Compound & Case & Method & Remark & Result \\
\hline
wet-etch step in which aqueous F⁻ together with NH$_{4}$⁺ breaks the Ge-Si bond of Ge(SiH$_{3}$)(OH)$_{2}$-SiH$_{3}$ (cluster model for SiGe) & explicit solvation by 3 extra waters, 1 molar etchant in preassociated form, associative channel & ωB97M-V/SMD//B3LYP-D4 & this method missed its lab check & ΔE$_{elec}$ of the reactant complex vs. separated reactants -52.3 kJ mol⁻¹; electronic energy change from the separated reactants to the first transition state (forming the Ge-F bond) -25.3 kJ mol⁻¹; electronic energy of formation of the first intermediate (adduct) from the isolated reactants -39.5 kJ mol⁻¹; relative electronic energy of TS2 (Ge-Si scission, separated reactants as zero) 58.3 kJ mol⁻¹; E$_{elec}$ rel. to isolated reactants (2nd intermediate, bond broken, new group on centre) 59.4 kJ mol⁻¹; TS3 electronic energy relative to the sum of the isolated reactant energies (2-fold H transfer) 90.3 kJ mol⁻¹ \\
aqueous cleavage of the Si-N bond of Si(NH2)2-NH in the ring Si(NH2)2NH(SiH2NH)2 (a cluster model of silicon nitride) by F⁻ & 1 M etchant, 3 more waters treated explicitly, associative channel & ωB97M-V/SMD//B3LYP-D4 & this method missed its lab check & ΔE$_{elec}$ of the reactant complex vs. separated reactants -42.3 kJ mol⁻¹; electronic energy change from the separated reactants to the first transition state (forming the Si-F bond) -20.9 kJ mol⁻¹; electronic energy of formation of the first intermediate (adduct) from the isolated reactants -34.9 kJ mol⁻¹; relative electronic energy of TS2 (H transfer, separated reactants as zero) 4.6 kJ mol⁻¹; E$_{elec}$ rel. to isolated reactants (2nd intermediate, adduct) -6.0 kJ mol⁻¹; ΔE$_{elec}$ of the adduct intermediate Int3 vs. separated reactants -7.8 kJ mol⁻¹ \\
Si-O bond breaking by HF(aq) plus H$_{3}$O⁺(aq) in SiO$_{2}$ modeled as a Si(OH)$_{3}$-OSi(OH)F$_{2}$ cluster & explicit solvation by 3 extra waters, 1 molar etchant in preassociated form, associative channel & ωB97M-V/SMD//B3LYP-D4 & this method missed its lab check & ΔE$_{elec}$ of the reactant complex vs. separated reactants -54.0 kJ mol⁻¹; electronic energy of TS1 (Si–F bond formation and 2 H transfers) relative to the separated reactants -23.4 kJ mol⁻¹; electronic energy of formation of the first intermediate (adduct) from the isolated reactants -76.1 kJ mol⁻¹; relative electronic energy of TS2 (H transfer, separated reactants as zero) -58.0 kJ mol⁻¹; E$_{elec}$ rel. to isolated reactants (2nd intermediate, adduct) -57.3 kJ mol⁻¹; electronic energy of the third transition state (Si–O bond breaking with hydrogen transfer) with respect to the isolated reactants -41.8 kJ mol⁻¹ \\
Hf–O bond cleavage in Hf(OH)$_{3}$-OHf(OH)$_{3}$ (HfO$_{2}$ cluster model) by HO$_{2}$⁻ in aqueous solution with the anion's O–O bond left intact & 3 added explicit waters, c(etchant) = 1 mol/L, via initial addition of the new group to the metal & ωB97M-V/SMD//B3LYP-D4 & this method missed its lab check; includes the metal's uptake of water; the metal may hold too few waters; forms with a further bridge, which can be much lower, were left out & ΔE$_{elec}$ of the reactant complex vs. separated reactants -195.3 kJ mol⁻¹; electronic energy change from the separated reactants to the first transition state (forming the Hf-O bond) -187.7 kJ mol⁻¹; first-intermediate electronic energy (after the metal binds a new group other than water, before bond cleavage) referenced to the reactants at infinite separation -216.5 kJ mol⁻¹; relative electronic energy of TS2 (H transfer, separated reactants as zero) -216.4 kJ mol⁻¹; electronic energy of the second reaction intermediate referenced to the free reactants (before bond cleavage, metal bearing a new non-water ligand) -220.3 kJ mol⁻¹; electronic energy change from the separated reactants to transition state 3 (Hf-O bond dissociation) -167.8 kJ mol⁻¹ \\